Calculated properties

r²SCAN predicts that the (100) surface of Ca4Tm2Pb2CO in P4/mmm has a surface formation energy of 1.11 J/m2.